Calculated properties

rutile MgF₂, Sn on the Mg site (SnMg) by HSE06 hybrid DFT => distance from the Sn atom to its nearest neighbour, F (charge +2) 1.96 Å, displacement of the Sn atom from the lattice site (charge +2) 0.01 Å, distance from the Sn atom to its nearest neighbour, F (charge +1) 2.09 Å, displacement of the Sn atom from the lattice site (charge +1) 0.00 Å, distance from the Sn atom to its nearest neighbour, F (charge 0) 2.24 Å, displacement of the Sn atom from the lattice site (charge 0) 0.19 Å